First-principles data

At the MACE-MPA-0+D3(BJ) (machine-learned potential) level, CsMg3ZnPAs2 in Pmm2, No. 25 (ε_biax = -1% in the (010) plane) shows an average volume per atom of 23.7 A^3/atom.
According to GGA-PBEsol, La4Sc2O in I4/mmm, No. 139 has an average volume per atom of 29.0 A^3/atom.
According to optPBE-vdW, HfTa2Si2C5 in R3m (remark: doubtful: the average over energy may be far from the value at the Fermi level itself, and can even change the other way) has a N(E) within ~0.2 eV of EF of 0.328 states/eV per atom.
According to GGA-PBEsol, Mn6Al2BC in R-3m, No. 166 has a formation energy of -0.18 eV/atom.